Rb1 S10 Ta1 W4 (Amm2, orthorhombic) / the study of doping limits (r²SCAN+rVV10, against HSE06's band edges) / p-type Fermi level limit above E$_v$ 0.61 eV / n-type pinning energy below the CBM 0.70 eV / minimum of the electron and hole doping limits 0.61 eV
LN-type SnZnO$_3$ / the study of doping limits (r²SCAN, against HSE06's band edges) / p-type Fermi level limit above E$_v$ 1.83 eV / n-type pinning energy below the CBM -0.84 eV
LaLuSe3 (P21/m) / the study of doping limits (r²SCAN+rVV10, against HSE06's band edges) / p-type Fermi level limit above E$_v$ -0.45 eV / n-type pinning energy below the CBM -0.86 eV
Cu$_2$SiO$_3$ (No. 111) / the study of doping limits (r²SCAN, against HSE06's band edges) / p-type Fermi level limit above E$_v$ -1.29 eV
ZrGe$_2$O$_6$ (No. 162) / the study of doping limits (r²SCAN, against HSE06's band edges) / p-type Fermi level limit above E$_v$ 1.48 eV / n-type pinning energy below the CBM 0.83 eV
PtLi$_2$S$_2$ (No. 36) / the study of doping limits (r²SCAN, against HSE06's band edges) / p-type Fermi level limit above E$_v$ -0.12 eV / n-type pinning energy below the CBM 0.84 eV / minimum of the electron and hole doping limits -0.12 eV
NaGaTe2 (I4/mcm) / the study of doping limits (r²SCAN+rVV10, against HSE06's band edges) / p-type Fermi level limit above E$_v$ -0.24 eV / n-type pinning energy below the CBM -0.18 eV
RbCsSi$_2$Te$_4$ (No. 42) / the study of doping limits (r²SCAN, against HSE06's band edges) / p-type Fermi level limit above E$_v$ 0.67 eV
GeAs (P63/mmc) / the study of doping limits (r²SCAN+rVV10, against HSE06's band edges) / p-type Fermi level limit above E$_v$ -1.00 eV / n-type pinning energy below the CBM -0.47 eV
ScCuBaSe$_3$ (No. 63) / the study of doping limits (r²SCAN, against HSE06's band edges) / p-type Fermi level limit above E$_v$ -0.62 eV / n-type pinning energy below the CBM 0.40 eV
CdSiP2 (Pna21) / the study of doping limits (r²SCAN, against HSE06's band edges) / p-type Fermi level limit above E$_v$ 0.00 eV / n-type pinning energy below the CBM 0.18 eV / larger of the n-type and p-type doping limits 0.18 eV
Bi$_2$Se$_2$S (No. 62) / the study of doping limits (r²SCAN+rVV10, against HSE06's band edges) / p-type Fermi level limit above E$_v$ 0.23 eV / n-type pinning energy below the CBM 0.01 eV
BaSiP$_2$ (No. 122) / the study of doping limits (r²SCAN+rVV10, against HSE06's band edges) / p-type Fermi level limit above E$_v$ -0.52 eV / n-type pinning energy below the CBM -0.12 eV
Ge5Nb12SiTe24 (P-1) / the study of doping limits (r²SCAN+rVV10, against HSE06's band edges) / p-type Fermi level limit above E$_v$ -1.10 eV / n-type pinning energy below the CBM -0.62 eV
NiCa$_4$O$_6$ (No. 167) / the study of doping limits (r²SCAN, against HSE06's band edges) / p-type Fermi level limit above E$_v$ 1.26 eV / n-type pinning energy below the CBM 0.45 eV
Sn$_2$TlNaK$_2$O$_6$ (No. 8) / the study of doping limits (r²SCAN, against HSE06's band edges) / p-type Fermi level limit above E$_v$ 1.07 eV / n-type pinning energy below the CBM 1.91 eV
Y$_6$Cs$_3$Sb$_2$AsTe$_6$ (No. 162) / the study of doping limits (r²SCAN+rVV10, against HSE06's band edges) / p-type Fermi level limit above E$_v$ 0.28 eV / n-type pinning energy below the CBM -0.87 eV
TiMgCu$_2$O$_4$ (No. 12) / the study of doping limits (r²SCAN, against HSE06's band edges) / p-type Fermi level limit above E$_v$ 0.31 eV / n-type pinning energy below the CBM 0.78 eV
MgGeO$_3$ (No. 12) / the study of doping limits (r²SCAN, against HSE06's band edges) / p-type Fermi level limit above E$_v$ 1.79 eV / n-type pinning energy below the CBM -0.41 eV
AlIn$_{15}$N$_{16}$ (No. 217) / the study of doping limits (r²SCAN+rVV10, against HSE06's band edges) / p-type Fermi level limit above E$_v$ 0.27 eV / n-type pinning energy below the CBM -2.99 eV
Cu3TaTe4 (P-43m) / the study of doping limits (r²SCAN, against HSE06's band edges) / p-type Fermi level limit above E$_v$ -0.40 eV / n-type pinning energy below the CBM 0.29 eV
Sn$_2$NaK$_3$O$_6$ (No. 12) / the study of doping limits (r²SCAN, against HSE06's band edges) / p-type Fermi level limit above E$_v$ 1.18 eV / n-type pinning energy below the CBM 0.37 eV
SiSe (P21/c) / the study of doping limits (r²SCAN+rVV10, against HSE06's band edges) / p-type Fermi level limit above E$_v$ -1.32 eV
GaInSb$_2$ (No. 26) / the study of doping limits (r²SCAN+rVV10, against HSE06's band edges) / p-type Fermi level limit above E$_v$ -0.93 eV / n-type pinning energy below the CBM -0.43 eV
Ca$_2$O$_3$ (No. 13) / the study of doping limits (r²SCAN+rVV10, against HSE06's band edges) / p-type Fermi level limit above E$_v$ -0.33 eV
Cl10 Pt1 Sc6 (P-1, triclinic) / the study of doping limits (r²SCAN, against HSE06's band edges) / p-type Fermi level limit above E$_v$ -0.72 eV / n-type pinning energy below the CBM -0.06 eV
InAgTe$_2$ (No. 122) / the study of doping limits (r²SCAN+rVV10, against HSE06's band edges) / p-type Fermi level limit above E$_v$ -0.11 eV / n-type pinning energy below the CBM 0.20 eV
NiAs-type MgSe / the study of doping limits (r²SCAN, against HSE06's band edges) / p-type Fermi level limit above E$_v$ -0.18 eV / n-type pinning energy below the CBM 0.43 eV
NaBC (P63/mmc) / the study of doping limits (r²SCAN, against HSE06's band edges) / p-type Fermi level limit above E$_v$ -0.23 eV / n-type pinning energy below the CBM 0.87 eV
GaIn$_4$Te$_5$ (No. 8) / the study of doping limits (r²SCAN+rVV10, against HSE06's band edges) / p-type Fermi level limit above E$_v$ -0.66 eV
MgGe3Se6 (R3) / the study of doping limits (r²SCAN+rVV10, against HSE06's band edges) / p-type Fermi level limit above E$_v$ 0.65 eV / n-type pinning energy below the CBM -0.47 eV
Se$_5$S (No. 5) / the study of doping limits (r²SCAN+rVV10, against HSE06's band edges) / p-type Fermi level limit above E$_v$ -0.81 eV